DFT results

Task: estimate the DFT-PBE result for Fe4Co3Ni (space group P4/mmm).
Answer: elastic modulus C13 162.7 GPa, elastic modulus C33 224.0 GPa, elastic modulus C44 115.9 GPa and maximum local spin moment 2.788 Bohr magnetons

Task: estimate the DFT-PBE result for NbRu2Ti (space group P4/mmm).
Answer: elastic modulus C13 179.0 GPa, elastic modulus C33 314.2 GPa and elastic modulus C44 85.39 GPa

Task: estimate the DFT-PBE result for C6Si5Sn (space group P31m).
Answer: elastic modulus C13 54.94 GPa, elastic modulus C33 480.2 GPa, elastic modulus C44 131.8 GPa, Poisson's ratio (Voigt–Reuss–Hill average) 0.180, empirical-model Hv 24.12 GPa and polycrystalline P-wave velocity 10.08 km/s

Task: estimate the DFT-PBE result for HfMoN2 (space group P-6m2).
Answer: elastic modulus C13 159.0 GPa, elastic modulus C33 602.0 GPa, elastic modulus C44 173.3 GPa, Poisson's ratio (Voigt–Reuss–Hill average) 0.241, polycrystalline P-wave velocity 6.810 km/s and transverse elastic wave velocity in the polycrystal 3.979 km/s

Q: What does DFT-PBEsol give for AlO3Ti (space group R3c)?
A: The elastic modulus C13 is 131.9 GPa, the elastic modulus C33 is 324.4 GPa, the elastic modulus C44 is 87.13 GPa and the maximum local spin moment is 0.679 Bohr magnetons.

Task: estimate the DFT-PBEsol result for CdSnO3 (space group R32).
Answer: elastic modulus C13 101.9 GPa, elastic modulus C33 201.5 GPa and elastic modulus C44 48.77 GPa